Compound; Symmetry; System; Functional; Remark; Result
0.66 µm, 1×10¹⁵ cm⁻³ doped Ga3InP4 layer; -; -; VASP (PBE); -; "reverse breakdown voltage VBR 31.4 V; log₁₀ J_tun at breakdown -12 A/cm²; field at which the hole impact ionization coefficient reaches 10⁴ cm⁻¹ 0.428 MV/cm"
KTmS2; R-3m; -; HSE06; 4f levels left out; calculated electronic band gap 3.24 eV
BaLi2O2; No. 62; O vacancy; the study of a defect in DD-RSH-CAM (on r²SCAN's structures); -; "DD-RSH-CAM donor ionisation energy E_CBM − ED of the anion vacancy 1.39 eV; DD-RSH-CAM energy separation between the deepest defect level and the nearer of the VBM and CBM 2.58 eV"
FLuO; No. 166; -; r2SCAN; -; E_f -4.12 eV atom⁻¹